Computed values

At the r2SCAN level, Zr5Ge3 [P63/mcm] shows an incompressibility of 129 GPa.
According to r2SCAN, Pd3Sn4 [C2/m] has an incompressibility of 104 GPa.
According to r2SCAN, Ti4Ta3Ni [Im-3m] has an incompressibility of 150 GPa.
According to r2SCAN, Hf2Nb2C3 [C2/m] has an incompressibility of 217 GPa.
At the r2SCAN+rVV10 level, La4O4S3 [Amm2] shows an incompressibility of 89 GPa.
According to r2SCAN+rVV10, In2AlP3 [I-4m2] has an incompressibility of 77 GPa.
According to r2SCAN, Mg4CdSe5 [Cmc21] has an incompressibility of 50 GPa.
According to r2SCAN, B2 PdIn has an incompressibility of 134 GPa.
At the r2SCAN level, Fe13Ge3 [Pm-3m] shows an incompressibility of 148 GPa.
According to r2SCAN, Ti3Mn2Cd [P4/mmm] has an incompressibility of 139 GPa.
According to r2SCAN, Sc3Pd2In3 [P-62m] has an incompressibility of 93 GPa.
At the r2SCAN+rVV10 level, BaBi3 [Pm-3m] shows an incompressibility of 45 GPa.
According to r2SCAN, Ca3Ga2Ge4O14 [P321] has an incompressibility of 121 GPa.
According to r2SCAN, Li2Ag5Cd5 [C2/m] has an incompressibility of 70 GPa.
At the r2SCAN level, Fe5Cu4 [I4/mmm] shows an incompressibility of 157 GPa.
At the r2SCAN+rVV10 level, CsAgCl4 [C2/c] shows an incompressibility of 14 GPa.
At the r2SCAN level, Zr4ZnSi [P4/mcc] shows an incompressibility of 116 GPa.
According to r2SCAN, Sc5Se6 [C2/m] has an incompressibility of 74 GPa.
At the r2SCAN level, LiGdS2 [R-3m] shows an incompressibility of 49 GPa.
At the r2SCAN level, Ti3SnO8 [Cmmm] shows an incompressibility of 228 GPa.
According to r2SCAN, Hf5Ge2Sb2 [Cmce] has an incompressibility of 122 GPa.
According to r2SCAN, SrHgAl [Pnma] has an incompressibility of 46 GPa.
At the r2SCAN+rVV10 level, RbCaAs [P4/nmm] shows an incompressibility of 24 GPa.
At the r2SCAN level, Ca2SF2 [P-3m1] shows an incompressibility of 73 GPa.